thermal ALD of Ni2Si on Ni-terminated δ-Ni2Si(100) (axes b < a < c) from Ni(Me-amd)2, then SiHCl3, then H2, doses: 10 Pa for 2 s then 100 Pa for 10 s then 100 Pa for 10 s, with 5 s purges, Me-amd: N,N'-dimethylacetamidinate / a mean-field microkinetic model on rev-vdW-DF2 (worse than guessing on published processes) (remark: this model missed its lab check; growth from the precursor alone may be false; the precursor already loosens a ligand as it lands; the model has no sink for the precursor's carbon, so any that stays limits growth; by-products leave only because the model's crowding weakens their binding; unlimited, CVD-like growth from an endless supply of gas, off the film's composition, with solid C favoured) / net Ni loading per cycle at T = 100 °C 1400 atoms/nm² / net Si loading per cycle at T = 100 °C 0.10 atoms/nm² / net Ni loading per cycle at T = 200 °C 160000 atoms/nm² / net Si loading per cycle at T = 200 °C 1.5 atoms/nm² / net Ni loading per cycle at T = 300 °C 140000 atoms/nm² / net Si loading per cycle at T = 300 °C 15 atoms/nm²
thermal ALD of NiSi on Ni/Si-terminated NiSi(111) from NiCp2, then SiH4, then H2, doses: 10 Pa for 2 s then 100 Pa for 10 s then 100 Pa for 10 s, with 5 s purges / a mean-field microkinetic model on optB88-vdW//rev-vdW-DF2 (worse than guessing on published processes) (remark: this model missed its lab check; the model has no sink for the precursor's carbon, so any that stays limits growth; no growth of NiSi, with solid SiC favoured; that may be false, as this functional puts deposition too far uphill; not yet steady) / net Ni loading per cycle at T = 100 °C 0.00 atoms/nm² / net Si loading per cycle at T = 100 °C 0.045 atoms/nm² / net Ni loading per cycle at T = 200 °C 0.00 atoms/nm² / net Si loading per cycle at T = 200 °C 0.00 atoms/nm²
Ni(acac)2/SiH3Cl thermal ALD process for NiSi2 on Si-terminated NiSi2(111), doses: 10 Pa for 2 s then 100 Pa for 10 s, with 5 s purges, acac: acetylacetonate / a mean-field microkinetic model on optB88-vdW//rev-vdW-DF2 (worse than guessing on published processes) (remark: this model missed its lab check; the model has no sink for the precursor's carbon, so any that stays limits growth; saturation is unsure, as dense layers rebuild the surface; no growth of NiSi2, with solid SiO2 favoured; that may be false, as this functional puts deposition too far uphill) / net Ni loading per cycle at T = 200 °C 0.00 atoms/nm² / net Si loading per cycle at T = 200 °C 0.00 atoms/nm² / net Ni loading per cycle at T = 300 °C 0.00 atoms/nm² / net Si loading per cycle at T = 300 °C 0.00 atoms/nm² / net Ni loading per cycle at T = 400 °C 0.00 atoms/nm² / net Si loading per cycle at T = 400 °C 0.00 atoms/nm²